DFT results

We ran r2SCAN+rVV10 on C2H4 on NH2/H-terminated Si(100)-(2×1), one of each per dimer, with the NH2 groups all on one side of the dimer row (molecular adsorption, coverage 0.85 nm⁻²) (remark: at best metastable, as a reacted form is lower in r2SCAN+rVV10) and found that its shortest adsorbate-surface C(ads)···H(surf) contact (non-bonded) is 2.68 angstrom, its largest-magnitude change in C-H bond length on adsorption (signed) is 0.003 angstrom and its largest Δd(C-C) on adsorption is 0.001 angstrom.

When (2,4-dimethylpentadienyl)(ethylcyclopentadienyl)ruthenium adsorbed on hydroxylated α-Al2O3(0001), with 15.3 bridging OH per nm² (molecular adsorption, coverage 0.73 nm⁻²) is calculated with r2SCAN+rVV10, the shortest adsorbate-surface C(ads)···H(surf) contact (non-bonded) is 2.34 angstrom, the largest-magnitude change in Ru-C bond length on adsorption (signed) is -0.064 angstrom and the largest Δd(C-C) on adsorption is -0.016 angstrom.

We ran r2SCAN+rVV10 on dicobalt hexacarbonyl tert-butylacetylene adsorbed on α-cristobalite SiO2(101) with 2.4 OSiMe3 and 2.4 OH per nm² (molecular adsorption, coverage 0.61 nm⁻²) (remark: one of several forms of this termination) and found that its shortest adsorbate-surface C(ads)···H(surf) contact (non-bonded) is 2.66 angstrom.

When CO adsorbed on 4H-SiC(0001), with one H on each top Si atom (coverage 1.02 per nm², intact) is calculated with r2SCAN+rVV10, the shortest adsorbate-surface C(ads)···H(surf) contact (non-bonded) is 3.04 angstrom and the largest-magnitude change in C-O bond length on adsorption (signed) is 0.000 angstrom.

When aniline adsorbed on TiN(111), with a full layer of NH in the places of the next N (molecular adsorption, coverage 1.08 nm⁻²) is calculated with r2SCAN+rVV10 (remark: an idealized termination), the shortest adsorbate-surface C(ads)···H(surf) contact (non-bonded) is 2.57 angstrom.